Calculated properties

When the reaction O-SiCl3* + N2H4 → O-SiCl2(NHNH2)* + HCl (co-reactant's ligand exchange; following O-H* + SiCl4 → O-SiCl3* + HCl; the grafted Si is bonded to one O of the surface) on (101)-oriented alpha-cristobalite SiO2 with a silanol number of 4.9 OH/nm2 (all single silanols) (in-plane supercell area of 1.63 nm²) is calculated with transition-state theory on HSE06-D3(BJ)//r²SCAN+rVV10 (remark: r2SCAN+rVV10 missed its lab check on barriers; a lower path may exist; the products lie above the transition state), the log10 of the rate of crossing the barrier in s⁻¹ (from the gas at 1 Torr, per free site, 200 °C) is 4.4, the log10 of the rate of crossing the barrier in s⁻¹ (from the gas at 1 Torr, per free site, 300 °C) is 3.7, the log10 of the rate of crossing the barrier in s⁻¹ (from the gas at 1 Torr, per free site, 400 °C) is 3.3, the log10 of the rate constant of crossing the barrier in s⁻¹ (from the adsorbed state, 100 °C) is 4.7, the log10 of the rate constant of crossing the barrier in s⁻¹ (from the adsorbed state, 200 °C) is 6.2 and the log10 of the rate constant of crossing the barrier in s⁻¹ (from the adsorbed state, 300 °C) is 7.2.